Simulation summary

At the r2SCAN level, orthorhombic Hf₂Mg₂Sc₃ (Cmmm, orthorhombic) shows a modulus of rigidity of 34.3 GPa, a Young's modulus of 86.5 GPa, a Poisson's ratio ν of 0.26, a calculated density of 5.46 g cm⁻³, a B of 60.5 GPa and an AU of 3.5.